{"compound": "interstitial H at the (101) twin boundary in monoclinic HfO2", "system": "charge -1, one solute atom per 0.82 nm²", "method": "DFT-PBEsol", "remark": "not checked against measurements; no finite-size charge correction", "E_seg,min (bulk interstitial reference in HfO2, negative = bound) [eV]": -0.39}